Computed values

When intact Si–O bond near the amorphous SiO₂/amorphous InGaZnO₄ interface (0.4 Å into the amorphous InGaZnO4 from interface 1, total charge 0, reaction: Si-O + H2S → Si-SH + H-O) is calculated with DFT (r2SCAN) (remark: one path at one site in one model; not checked against measurements), the energy of the initial state relative to the neutral site alone and H2S in the gas is 0.81 eV, the energy of the transition state relative to the neutral site alone and H2S in the gas is 4.43 eV and the energy of the final state relative to the neutral site alone and H2S in the gas is 2.26 eV.